Calculated properties

compound	space group	system	functional	calculated Eg^dir [eV]
(11-20)-oriented La2PPt2Sb surface	P3m1	film 4.4 angstroms in thickness	SOGGA	0.366